[GGA-PBEsol] Ga2SbAs in Pmn21, #31, superlattice with 4/4 periodicity: volumetric mass density = 5.465 g/cc, mean NN distance = 2.514 Å, a-axis lattice constant = 4.166 Å, lattice parameter b = 16.72 Å, c = 5.864 Å, mean separation ⟨d⟩ between antimony and its 4 closest neighbors = 2.617 Å